Simulation summary

compound, space group, system, method, remark, result
Ti3SiO8, Pm, "neutral O vacancy (site 3 of 8), 24-atom cell, from the pure elements", HSE06, doubtful: it includes the strain energy of another functional's geometry, formation energy 5.93 eV
Pt3Ir2Co, Cmmm, -, LDA, doubtful: it includes the strain energy of another functional's geometry, formation energy 0.10 eV per atom
Mg2CdZnSe4, P3m1, -, r2SCAN+D3(BJ)-ATM, doubtful: it includes the strain energy of another functional's geometry, formation energy -1.11 eV per atom
YNbN2O, Pmc21, -, HSE06, -, computed band gap 3.28 eV
HfMn4As2, P42/mnm, "(100) facet, 10.4 Å thick film", r²SCAN, doubtful: it includes the strain energy of another functional's geometry, surface energy 0.79 J/m²
NaBi3O4Br2, Amm2, "(110) surface, 5.9 Å film", HSE06, -, computed smallest direct gap 3.203 eV
Zr7C3N4, Cm, "F(N) center (site 2 of 4), 1-in-12 replacement", r²SCAN, -, density of states within about 0.4 eV of the Fermi level 0.248 states/eV per atom
CoSnF6, R-3, "(10-10) surface, 4.5 Å film", HSE12, -, net magnetic moment 0.38 μB per atom